Computed values

Q: What does B3LYP-D4/C-PCM with 12 explicit outer waters give for [WO<sub>2</sub>(C<sub>6</sub>H<sub>4</sub>NO<sub>2</sub>)(OH)(H<sub>2</sub>O)](aq) (octahedral, singlet, ligand bound by 1 carboxyl O and 1 ring N; ligand, in any protonation state: picolinate)?
A: The total number of HBs accepted from the outer solvating waters is 4.